At the r2SCAN+rVV10 level, Ba4GeI3 [P2/c] shows a formation energy of -1.48 eV atom⁻¹.